Calculated properties

An ordered monolayer of the phosphonic acid C10H6F17O3P (R-PO(OH)2 → RPO3* + H2, R = 1H,1H,2H,2H-perfluorodecyl) on Pt(111) (clean surface) (1-molecule cell, 2.5 molecules/nm²) was studied in r2SCAN+rVV10 on rev-vdW-DF2 geometries (remark: this kind of calculation missed its lab check; such changes were mostly too negative), where its change in work function on coating equals 0.48 eV.